amorphous HfO2 surface with an OH density of 6.7 nm⁻², trimethylgallium adsorbed on a full inhibitor layer of butanethiol (bound by BuSH + OH* → C4H9S* + H2O; 3.3 per nm²), less one molecule per cell,, slab cell with a surface area of 1.19 nm²
functional: transition-state theory on ωB97M-V//r2SCAN+rVV10
remark: not checked against measurements; one patch of a glass that a learned potential made; with estimated vibrations
activation energy for molecular desorption from the Arrhenius equation at 250 °C: 1.02 eV
log10 of the molecular desorption rate constant in s⁻¹ at 150 °C: 6.9
log10 of the molecular desorption rate constant in s⁻¹ at 250 °C: 9.3
log10 of the molecular desorption rate constant in s⁻¹ at 350 °C: 10.8